Calculated properties

LaCo4B4 in P42/n, (110) surface plane, outermost layer a half-occupied layer of La, subsurface B by r2SCAN -> surface energy γ 1.86 J m⁻²
Sr2VO4Cl in Pbcm, (010) surface plane, outermost layer Sr, subsurface 2 O by r2SCAN -> surface energy γ 0.62 J m⁻²
C54 TiSi2 in Fddd, (010) surface, ending in Si over Ti by r2SCAN -> surface energy γ 1.95 J m⁻²
Rb2Co3S4 in Ibam, (112) surface, ending in S over Rb by r2SCAN -> surface energy γ 0.45 J m⁻²